tetragonal perovskite TiPbO$_3$, +3% uniaxial deformation along [001] by RPBE => computed E$_g$ (direct) 2.666 eV
SiSe$_2$ in C2, biaxially strained by -2% in the (001) plane by HSE06@PBE => computed E$_g$ (direct) 2.503 eV
MoWS$_4$, atomically thin sheet, in-plane ε$_{xx}$ = ε$_{yy}$ = +0.75% by HSE06@PBE => computed E$_g$ (direct) 2.199 eV
Zn$_2$Cd$_2$SeTe$_3$ in R3m by HSE06 => computed E$_g$ (direct) 1.295 eV
HfSiC$_2$ in Cm by GGA-PBE => computed E$_g$ (direct) 0.553 eV
GeSi$_2$ in I$\bar{4}$m2, uniaxially strained by +2% along [001], zero transverse strain by GFN1-xTB (tight binding) => computed E$_g$ (direct) 0.621 eV
YbNaS$_2$ in R$\bar{3}$m, at the lattice parameters of NaYbSe$_2$ by HSEsol (remark: 4f levels left out) => computed E$_g$ (direct) 4.309 eV
Tl$_6$SiGeF$_{14}$ in Cmmm, biaxially strained by +2.4% in the (100) plane by GGA-PBE => computed E$_g$ (direct) 3.465 eV
Ag$_4$FCl$_3$ in P4/mmm, biaxially strained by +1% in the (110) plane by HSE06@PBE => computed E$_g$ (direct) 3.654 eV
GeSiO$_4$ in Cmmm by HSEsol => computed E$_g$ (direct) 4.623 eV
InTe, atomically thin sheet by HSE06@PBE => computed E$_g$ (direct) 2.033 eV
tetragonal BaO$_2$ in I4/mmm by GW (G₀W₀@PBE) => computed E$_g$ (direct) 3.921 eV